Simulation summary

r²SCAN run on NaLiCdO2 (P3m1) finished: calculated Eg^dir = 1.482 eV
r²SCAN+SOC run on Ir5Pt3 (P4/mmm) finished: density of states within about 0.2 eV of the Fermi energy = 1.239 states/eV per atom
r²SCAN run on Al3AsSb2 (P3m1), at 0.5 GPa finished: volume change = -0.813 %
LDA run on BaMg3Te4 (P63/mmc) finished: formation energy = -1.0 eV/atom
PBEsol run on hexagonal perovskite Ba5Ta4O15, +1% biaxial strain in the (0001) plane (remark: without LO-TO splitting) finished: ω_max(Γ) = 842 cm⁻¹
LDA run on MgZnSSe (R3m), +1.5% biaxial strain in the (10-10) plane finished: V/N = 22 A^3/atom
PET-OMat-S (machine-learned potential) run on Sc2NiSb (Amm2) finished: Voigt–Reuss–Hill shear modulus = 43.90 GPa, Young's modulus (Voigt–Reuss–Hill average) = 112.9 GPa, Poisson's ratio νH in the Hill approximation = 0.286, longitudinal wave velocity of the polycrystalline aggregate = 5.144 km/s, isotropic aggregate VS = 2.815 km/s, Debye characteristic temperature from elastic data = 342.8 K
HSE06 run on V3Fe (Pm-3n) (remark: without LO-TO splitting) finished: ω_max(Γ) = 372 cm⁻¹
r²SCAN run on IST (In3SbTe2) (Immm), at 2 GPa finished: V/N = 28 A^3/atom
HSE06 run on Al5N2As3 (Imm2) finished: V/N = 17 A^3/atom
PBEsol run on SrGaAlTe4 (P4/nbm) (remark: doubtful) finished: ε(0) = 13
r²SCAN run on Ga3AlNAs3 (Amm2) finished: density of states within about 0.2 eV of the Fermi energy = 0.083 states/eV per atom
HSE06+D3 run on Zr2PtS6 (P-3m1), +3% uniaxial strain along [1-100], other dimensions held finished: calculated Eg^dir = 1.972 eV, ΔE vs. the undeformed cell = 9.161 meV per atom, uniaxial normal stress (compression negative) = 4.550 GPa
HSE06 run on SrMg2AuGa (I4mm) finished: calculated energy band gap = 0.0 eV
PET-OMAD-S (machine-learned potential) run on tungsten triselenide (WSe3) (Im-3) finished: V/N = 22 A^3/atom
PBEsol run on CsRb3Pd2Te4 (C2) finished: V/N = 35 A^3/atom